[r²SCAN ΔSCF on r²SCAN+rVV10 geometries] adsorbate-free β-Ga2O3(010), surface Ga atom (bonded to 3 O, and to N of the adsorbate; level with the adsorbate-free surface's top heavy atom) beside intact adsorbed SiMe3(NMe2), coverage 0.73 × 10¹⁴ cm⁻² (remark: its lab check passed, but had no case like this; the surface is metastable, as it has a lower form): ΔBE(Ga 2p3/2) vs. the substrate peak = -0.17 eV, initial-state contribution to the Ga 2p3/2 core-level shift relative to the substrate peak = -0.02 eV, screening component of the substrate-referenced gallium 2p3/2 binding-energy shift = -0.15 eV
[r²SCAN ΔSCF on r²SCAN+rVV10 geometries] clean GaN(10-10), surface Ga atom (bonded to 3 N, and to O of the adsorbate; 0.1 Å below the adsorbate-free surface's top heavy atom; one of 5 alike) beside reacted W(CO)6 (split into C6O5W (on Ga and N) and O (on Ga)), coverage 1.01 × 10¹⁴ cm⁻² (remark: its lab check passed, but had no case like this; other products may be lower): ΔBE(Ga 2p3/2) vs. the substrate peak = 0.51 eV, initial-state contribution to the Ga 2p3/2 core-level shift relative to the substrate peak = 0.42 eV, screening component of the substrate-referenced gallium 2p3/2 binding-energy shift = 0.09 eV